Simulation summary

| Compound | Symmetry | Method | Remark | Formation energy per atom [eV atom⁻¹] |
|---|---|---|---|---|
| orthorhombic Mo2SSe3 | No. 25 | r2SCAN+D3(BJ) | - | -0.82 |
| rhombohedral NiFe | No. 166 | r2SCAN+rVV10 | doubtful: it includes the strain energy of another functional's geometry | 0.00 |
| InSb3S3Te3 | Pm | MACE-MPA-0 (machine-learned potential) | doubtful: it includes the strain energy of another functional's geometry | -0.21 |
| orthorhombic VFeCu4 | No. 65 | r2SCAN | doubtful | 0.07 |
| hexagonal Co4PtNi | No. 187 | r2SCAN+rVV10 | doubtful: it includes the strain energy of another functional's geometry | 0.00 |
| tetragonal NbRh | No. 123 | PET-MAD-S 1.6 (machine-learned potential) | - | -0.45 |
| orthorhombic RaAg2SiTe4 | No. 23 | mBEEF | doubtful: it includes the strain energy of another functional's geometry | -0.63 |
| orthorhombic VCu3 | No. 59 | r2SCAN | - | 0.15 |